Computed values

With LDA, we obtain for AlIn₃N₂PSb [Cm, #8] a calculated band gap of 0.00 eV.
With PBEsol, we obtain for Ti3N4 [R-3m] a shear modulus (Hill average) of 70.93 GPa, a Young's modulus (Hill average) of 193.3 GPa, an elastic constant C11 of 401.6 GPa, an elastic constant C12 of 210.4 GPa, an elastic constant C13 of 151.4 GPa and an elastic constant C33 of 315.6 GPa.